crystal; space group; case; theory; remark; result
Ba3FeSn2O9; P-3m1; -; DFT (PBEsol); -; "N(E) within ~0.4 eV of E_F 0.171 states/eV per atom; spin polarisation in the vicinity of the Fermi level 8.94 %; maximum spin magnetic moment on a single atom 3.164 μB"
HfGaS (hafnium gallium sulfide); P4/nmm, No. 129; neutral V_Ga center, supercell size: 24 atoms; HSE06 hybrid DFT; -; N(E) within ~0.4 eV of E_F 0.226 states/eV per atom
Nb14B13S; C2, No. 5; -; r2SCAN meta-GGA; -; N(E) within ~0.4 eV of E_F 0.305 states/eV per atom
Rh2CuSi (rhodium copper silicide); Fm-3m, No. 225; -; r2SCAN+rVV10; -; N(E) within ~0.4 eV of E_F 0.413 states/eV per atom
Ca2Ni3AgSb4; P-4m2; neutral Ca vacancy, 30-atom cell; DFT (PBEsol); -; N(E) within ~0.4 eV of E_F 0.532 states/eV per atom
Zr6C5O; C2/m, No. 12; -; DFT (PBEsol); -; N(E) within ~0.4 eV of E_F 0.221 states/eV per atom
ZrNi4Cu intermetallic; F-43m, No. 216; -; DFT-LDA; -; N(E) within ~0.4 eV of E_F 0.732 states/eV per atom
Hf8C3N3; P-1, No. 2; neutral V_Hf center (site 2 of 5), supercell size: 28 atoms; DFT-LDA; -; N(E) within ~0.4 eV of E_F 0.385 states/eV per atom
TaWSSe3; P-6m2, No. 187; -; r2SCAN meta-GGA; -; N(E) within ~0.4 eV of E_F 0.382 states/eV per atom
B2 ruthenium monosilicide; -; Cr_Ru center, on 1 of 16 sublattice sites; DFT (PBEsol); doubtful; N(E) within ~0.4 eV of E_F 0.296 states/eV per atom
(010)-oriented MnP-type nickel monogermanide surface; -; 6.9 Å thick film; r2SCAN meta-GGA; -; N(E) within ~0.4 eV of E_F 0.493 states/eV per atom
Ta3WSe8 (tantalum tungsten selenide); Cm, No. 8; -; optB88-vdW; -; N(E) within ~0.4 eV of E_F 0.483 states/eV per atom
Zr4AlN3 (zirconium aluminum nitride); P6_3/mmc, No. 194; S_N center (site 1 of 2), on 1 of 18 sublattice sites; r2SCAN meta-GGA; -; N(E) within ~0.4 eV of E_F 0.286 states/eV per atom
Y8GaAl2 intermetallic; P-1, No. 2; neutral V_Al center, supercell size: 33 atoms; rev-vdW-DF2; -; N(E) within ~0.4 eV of E_F 1.179 states/eV per atom
Ta2NbCr5N4 (tantalum niobium chromium nitride); P4mm, No. 99; neutral V_N center (next to 1 Cr, 4 Nb and 1 Ta), supercell size: 48 atoms; DFT (PBEsol); doubtful; "N(E) within ~0.4 eV of E_F 0.454 states/eV per atom; spin polarisation in the vicinity of the Fermi level 10.39 %; net magnetic moment of the simulation cell (spin only) 7.64 μB; maximum spin magnetic moment on a single atom 2.022 μB"
Y3AgIn5 intermetallic; P31m, No. 157; neutral V_In center (12-fold site), supercell size: 27 atoms; r2SCAN meta-GGA; -; N(E) within ~0.4 eV of E_F 0.409 states/eV per atom